Computed values

According to r²SCAN, the (10-14) surface of HfNbC2 [R-3m] has a surface energy of 1.67 J m-2. At the r²SCAN level, the (0001) surface of Nb3ReOs [R-3m] shows a surface energy of 3.08 J m-2. At the r²SCAN level, the (113) surface of SrPd2Bi2 [P4/nmm] shows a surface energy of 0.65 J m-2. According to r2SCAN+rVV10, the (01-13) surface of LiCaYMg3N4 [P3m1] has a surface energy of 1.36 J m-2. According to r2SCAN+U+rVV10, the (0001) surface of Cu15O8 [R-3m] has a surface energy of 0.68 J m-2. At the r²SCAN level, the (010) surface of Si3O3N2 [Ima2] shows a surface energy of 2.17 J m-2. At the r²SCAN level, the (010) surface of MnFe3N4 [Pmc21] shows a surface energy of 1.37 J m-2. At the r2SCAN+rVV10 level, the (10-11) surface of NaMoAs2 [P-6m2] shows a surface energy of 0.74 J m-2.